DFT results

RuI2(ads) → RuI(ads) + I(ads) on the Ru(0001) surface by optB88-vdW//rev-vdW-DF2 (remark: the same calculation in rev-vdW-DF2 missed its lab check) → activation barrier from the adsorbed reactant 0.06 eV
gas-phase ion-pair formation e⁻ + AlMe2(NMe3) → AlMe2⁻ + NMe3⁺ + e⁻ by r2SCAN-D4//ωB97X-D3(BJ) (remark: not checked against measurements) → thermochemical threshold energy at 0 K 7.77 eV